Simulation summary

bare m-HfO2(001) surface, C atom (bonded to 3 H and Ga; one of 2 alike) of intact adsorbed GaMe3, at a coverage of 0.95/nm² / r²SCAN+rVV10 (remark: the surface is metastable, as it has a lower form) / bond length C-H 1.09 Å / bond length C-Ga 1.95 Å / height above the adsorbate-free surface's top heavy atom 2.7 Å
clean amorphous Al2O3, C atom (in C5H7O2; bonded to H and 2 C) of reacted acetylacetone (enol) (split into C5H7O2 (on Al) and H (on O)), at a coverage of 0.90/nm² / r²SCAN+rVV10 (remark: one small patch, and a learned potential made the glass; other products may be lower) / bond length C-H 1.08 Å / shortest bond length C-C 1.39 Å / longest bond length C-C 1.40 Å / height above the adsorbate-free surface's top heavy atom 2.3 Å
(0001) surface of AlN with three fluorine atoms for every four outermost aluminum atoms, C atom (bonded to 2 H, C and S) of intact adsorbed EtSH, at a coverage of 1.00/nm² / r²SCAN+rVV10 (remark: the slab has an unscreened polarization field; a bond of the surface opens) / bond length C-H 1.09 Å / bond length C-C 1.52 Å / bond length C-S 1.84 Å / height above the adsorbate-free surface's top heavy atom 1.4 Å
adsorbate-free Ta(110), C atom (in C2H4; bonded to H and C, and to 3 Ta of the surface) of reacted GaEt3 (split into C2H5Ga (on Ta), C2H5 (on Ta), C2H4 (on Ta) and H (on Ta)), at a coverage of 0.81/nm² / r²SCAN+rVV10 (remark: other products may be lower) / bond length C-H 1.16 Å / bond length C-C 1.51 Å / shortest bond length C-Ta (to the surface) 2.19 Å / longest bond length C-Ta (to the surface) 2.34 Å / height above the adsorbate-free surface's top heavy atom 1.5 Å